r2SCAN meta-GGA run on CaUMo4O16 (P2/c, monoclinic) finished: hole mass (along a) = 0.93 m_e, hole mass (normal to the ab plane) = 7.0 m_e, hole mass (along b) = 21 m_e
r2SCAN meta-GGA run on Y4CPS2 (P2/m) (remark: metallic, and in good metals electrons carry most of the heat) finished: bulk over shear modulus = 1.41, longitudinal sound speed = 6.47 km/s, transverse sound speed = 3.91 km/s, mean sound speed = 4.32 km/s, Debye temperature = 469 K, minimum lattice thermal conductivity = 1.1 W/(m K)